DFT results

## Al2Te2Se (Imm2, #44)
r2SCAN and r2SCAN+rVV10 results
frequency of the highest polar LO mode: 413 1/cm

## Zr2Ni2InBi (I-42d, #122)
r2SCAN results
static dielectric constant: 27.0

## BiScO4 (P2/c), at 300 K
r2SCAN results
phonon frequency at 50% of cumulative κ_lat (grain size 100 nm): 82 1/cm
phonon frequency at 90% of cumulative κ_lat (grain size 100 nm): 274 1/cm

## Sc3Ni2Si3 (Cmcm, #63)
r2SCAN results
single-axis rms displacement u_rms (Sc, 298 K): 0.073 angstrom
single-axis rms displacement u_rms (Ni, 298 K): 0.079 angstrom
single-axis rms displacement u_rms (Si, 298 K): 0.073 angstrom

## KLa2NbO6 (C2/m, #12)
r2SCAN results
r.m.s. amplitude of vibration of potassium parallel to the a axis at 298 K: 0.100 angstrom
RMS atomic displacement (K, b axis, 298 K): 0.112 angstrom
u_rms of K along c at 298 K: 0.120 angstrom
r.m.s. amplitude of vibration of lanthanum parallel to the a axis at 298 K: 0.070 angstrom
RMS atomic displacement (La, b axis, 298 K): 0.069 angstrom
u_rms of La along c at 298 K: 0.073 angstrom

## Ba3Rh2MoO9 (P63/mmc), at 600 K
r2SCAN results
phonon frequency at 50% of cumulative κ_lat (grain size 100 nm): 68 1/cm
phonon frequency at 90% of cumulative κ_lat (grain size 100 nm): 245 1/cm

## BaBiO2(NO3) (Cm, #8), electrons
r2SCAN + SOC results
900 K Seebeck coefficient when doped to 1e+18 carriers per cubic centimeter: -754 μV/K
900 K Seebeck coefficient when doped to 1e+19 carriers per cubic centimeter: -556 μV/K
900 K Seebeck coefficient when doped to 1e+20 carriers per cubic centimeter: -357 μV/K
900 K Seebeck coefficient when doped to 1e+21 carriers per cubic centimeter: -155 μV/K

## La2Cu2O2TeSe (P4mm, #99), electrons
r2SCAN + SOC results
maximum PF/τ at room temperature with a Seebeck coefficient of at least 100 μV/K in magnitude: 4.5 ×10¹⁰ W/(m K² s)
maximum PF/τ at 600 K with a Seebeck coefficient of at least 100 μV/K in magnitude: 15 ×10¹⁰ W/(m K² s)